First-principles data

PBEsol+SOC run on Ru7Rh2Ni (space group P3m1) finished: density of states within about 0.4 eV of the Fermi level = 1.030 states/eV per atom